Calculated properties

Compound & System & Method & Remark & Result \\
\hline
T-phase (P42/nmc) Hf0.5Zr0.5O2 (001) film with 6 layers of metal ions and vacuum on both sides & indexed on a 3.6 × 3.6 × 5.2 Å cell, Hf and Zr in alternate planes, in-plane lattice relaxed, with areas as cut, bare & r²SCAN on r²SCAN+rVV10 geometries & not checked against measurements; the film left that phase as it relaxed, and what it became depends on the search & surface excess energy per unit area relative to the parent crystal, averaged over both sides 0.954 J m-2; relative energy ΔE referenced to monoclinic P21/c bulk 368.1 meV per cation; absolute value of the vacuum-level discontinuity across the film 0.00 eV \\
S-for-Ni substitution at the CSL interface of NiAl(110) and 3C-SiC(111) (Si-terminated) & interfacial solute density of one atom per 1.16 nm², 10:14 surface cells in coincidence at 10.9°, SiC side strained by 1.4% and -0.6% & RPBE & not checked against measurements; an idealized interface, with no sites tried inside the SiC & solute binding energy at the most stable site relative to a substitutional site in bulk NiAl, negative if bound -2.16 eV \\